Simulation summary

r2SCAN+rVV10//rev-vdW-DF2 gives the SiH2F2_ads → SiHF2_ads + H_ads step on the Ru/Si-terminated surface of CsCl-type RuSi(110) (remark: not checked against measurements) a reaction energy (each species adsorbed separately) of 0.09 eV.
RPBE//rev-vdW-DF2 predicts that the reaction H2* + Cl* → HCl* + H* on Si-terminated Mo3Si(110) (remark: not checked against measurements) has a reaction energy (each species adsorbed separately) of 1.02 eV.
optB88-vdW//rev-vdW-DF2 predicts that the reaction Al(hfac)I* → Al(hfac)* + I* on Al-terminated θ-CuAl2(001) (hfac: hexafluoroacetylacetonate) (remark: this method puts whole depositions too far uphill) has a reaction energy (each species adsorbed separately) of 0.80 eV.
RPBE//rev-vdW-DF2 gives MoO2(CH3)Cl(a) → MoO2Cl(a) + CH3(a) on the molybdenum (110) surface (remark: this method puts whole depositions too far uphill) a reaction energy (each species adsorbed separately) of -0.45 eV.
rev-vdW-DF2//r2SCAN+rVV10 predicts that the reaction ZnEt2 → ZnEt* + Et* (ZnEt2 = diethylzinc) on amorphous Al2O3 with 7.2 OH/nm² (1.11 nm² of surface per supercell) (remark: not checked against measurements; one patch of a glass that a learned potential made; other bonds change too; the product is barely a minimum; the slab has a lower form) has a reaction energy (from the separated reactants to the adsorbed products) of 0.40 eV.
HSE06-D3(BJ)//r2SCAN+rVV10 predicts that the reaction O-H* + Hf(NMe2)4 → O-Hf(NMe2)3* + HNMe2 (Hf(NMe2)4 = tetrakis(dimethylamido)hafnium) at a full inhibitor layer of acetylacetone (enol) (bound by Hacac + OH* → C5H7O2* + H2O; 3.1 per nm²) on amorphous Ta2O5 with 4.7 OH/nm² (1.27 nm² of surface per supercell) (remark: not checked against measurements; one patch of a glass that a learned potential made; the separated products may be too high; the slab has a lower form) has a reaction energy (from the separated reactants to the separated products) of -1.66 eV.
HSE06-D3(BJ)//r2SCAN+rVV10 gives the reaction O-[C5H13O2Si]* + Mo(NtBu)2(NMe2)2 → O-Mo(NtBu)2(NMe2)* + [C5H13O2Si]NMe2 (Mo(NtBu)2(NMe2)2 = bis(tert-butylimido)bis(dimethylamido)molybdenum) at a full inhibitor layer of trimethoxy(propyl)silane (bound by Si(nPr)(OMe)3 + H* → SiC5H13O2* + CH4O; 2.8 per nm²), less one molecule per cell, on amorphous SiO2 with 4.1 OH/nm² (1.45 nm² of surface per supercell) (remark: not checked against measurements; one patch of a glass that a learned potential made; the slab has a lower form) a reaction energy (from the separated reactants to the adsorbed products) of 1.14 eV.
RPBE//rev-vdW-DF2 gives the reaction SiH3Cl* → SiH3* + Cl* on Si-terminated TaSi2(10-12) (remark: not checked against measurements) a reaction energy (each species adsorbed separately) of -0.40 eV.
rev-vdW-DF2 gives the reaction Ru(MeCp)2* + O* → Ru(cyclo[C(CH2)CHCHCHCH])(MeCp)* + OH* on Ru(0001) (remark: this method puts whole depositions too far uphill) a reaction energy (each species adsorbed separately) of -1.23 eV.
optB88-vdW//rev-vdW-DF2 predicts that the bond-breaking step that turns adsorbed OSiO into adsorbed SiO plus oxygen adatom on Al/Ni-terminated NiAl(110) (remark: not checked against measurements) has a reaction energy (each species adsorbed separately) of 0.69 eV.
RPBE//rev-vdW-DF2 gives the reaction IrO(EtCp)* → Ir(EtCp)* + O* on Ir(211) (remark: this method puts whole depositions too far uphill) a reaction energy (each species adsorbed separately) of -1.01 eV.
RPBE//rev-vdW-DF2 gives the decomposition of the NbCl adsorbate to Nb and Cl adatoms on silicon-terminated NbSi2(10-12) (remark: this method puts whole depositions too far uphill; the surface itself rearranges) a reaction energy (each species adsorbed separately) of 1.02 eV.
RPBE//r2SCAN+rVV10 gives the reaction O-H* + MoCp2H2 → O-MoH(C5H5)2* + H2 (MoCp2H2 = bis(cyclopentadienyl)dihydridomolybdenum) on O-terminated TiN(111) with 1 ML O on the sites of the next N layer and H on 1/3 of the O atoms (0.93 nm² of surface per supercell) (remark: not checked against measurements) a reaction energy (from the separated reactants to the separated products) of 2.07 eV.
HSE06-D3(BJ)//r2SCAN+rVV10 with a ωB97M-V cluster correction predicts that the reaction Cl* + H* → HCl(g) (recombinative desorption; both atoms leave one Si atom) with both atoms from the first of two neighbouring top atoms that aren't dimerised (SiH-Cl and SiH-H) on otherwise H-covered Ge(001)-2×1, with its top layer of Si (2.56 nm² cell) (remark: not checked against measurements) has a reaction energy (to the separated products) of 2.56 eV, a reaction energy (to the adsorbed products, before desorption) of 2.38 eV and a desorption energy of the gaseous product of 0.18 eV.
RPBE//rev-vdW-DF2 gives the reaction cyclo[CH2CH2CHCHCH]* → CpH* + H* on Si-terminated IrSi(011) (axes b < a < c) (remark: not checked against measurements) a reaction energy (each species adsorbed separately) of 0.27 eV.
RPBE//r2SCAN+rVV10 gives the reaction Br* + H* → HBr(g) (recombinative desorption) at two neighbouring atoms of a step's edge (Si-Br and Si-H) on bilayer-stepped 4H-SiC(000-1), otherwise H-saturated (slab model with a 2.62 nm² lateral cell) (remark: not checked against measurements) a reaction energy (to the adsorbed products, before desorption) of 3.42 eV.